DFT results

Compound, Symmetry, Theory, Result
tetragonal Pd9Ge2Bi, #123, DFT-r2SCAN, ρλ along the worst axis 40.2 ×10⁻¹⁶ Ω m²
orthorhombic Co3Ni7, #38, DFT-r2SCAN, ρλ along the worst axis 8.72 ×10⁻¹⁶ Ω m²; degree of transport spin polarisation 68 %
tetragonal MgPd6Cu2, #136, DFT-r2SCAN, ρλ along the worst axis 12.9 ×10⁻¹⁶ Ω m²
tetragonal BaAg2BiSb, #129, r²SCAN+rVV10, ρλ along the worst axis 173 ×10⁻¹⁶ Ω m²